Crystal; Space group; System; Method; Remark; Result; observed
ZrSiSe; P4/nmm; on the lattice of ZrSiS; MACE-MPA-0 (machine-learned potential); -; bulk modulus 210 GPa; ZrSiSe (tetragonal P4/nmm): bulk modulus = 80 GPa (298 K, Birch-Murnaghan fit, B0' = 16, high-pressure synchrotron XRD)
FeNi₂Pt; Pmm2; -0.75% uniaxial strain parallel to [100]; EAM (force field); -; volume 11.7 Å³ per atom; -
Ag₅Cl₂PS₄; Amm2; +3% uniaxial strain parallel to [001]; HSE06@PBE; -; calculated smallest direct gap 2.878 eV; -
PdSe; P4₂/m; -1.2% uniaxial strain parallel to [110]; RPBE; -; density of states within about 0.4 eV of the Fermi level 0.208 states/eV per atom; -
SnGeSb4Te8; -; sheet, +1% uniaxial strain along a shortest lattice vector; HSE03; -; calculated smallest direct gap 0.977 eV; -
AuBi₃; P4/mmm; pressurized to 4 GPa; r2SCAN+D3(BJ); -; "density of states within about 0.2 eV of the Fermi level 0.419 states/eV per atom; mean Fermi velocity 11.82 10⁵ m/s"; -
CCa₆N₂Te; P4/mmm; -; MS2; doubtful: it includes the strain energy of another functional's geometry; formation energy -0.59 eV per atom; -
Ir₄MgO₈; R3m; -; PBEsol; -; formation energy -0.72 eV per atom; -
zinc-blende AlP; F-43m; -1.6% biaxial strain in the (111) plane; PBE; -; volume 20.4 Å³ per atom; -
Ge₂N₂O; Cmc2₁; +2% biaxial strain parallel to (100); rSCAN; -; calculated band gap 2.82 eV; -
As₃Ga₂In; P3m1; -; GFN1-xTB (tight binding); without LO-TO splitting; highest zone-center phonon 246 cm⁻¹; -
CoIrMo₆; Pm3̄; -; PW91; -; calculated band gap 0.00 eV; -
Mo₇N₈W; P3m1; -1.5% biaxial strain parallel to (0001); AM05; -; density of states within about 0.4 eV of the Fermi level 0.423 states/eV per atom; -
Al₃Co₃Ti₂; P4̄m2; -1.5% biaxial strain parallel to (001); PET-OMat-S (machine-learned potential); -; "energy relative to the unstrained cell 3.716 meV/atom; mean in-plane stress, positive in tension -2.966 GPa"; -
hexagonal La₂O₃; -; -; LDA; doubtful; hole mass (harmonic mean over directions) 1.622 m_e; -
CdO₂Pb; P4mm; pressurized to 3 GPa; PBE; -; hole mass (harmonic mean over directions) 0.421 m_e; -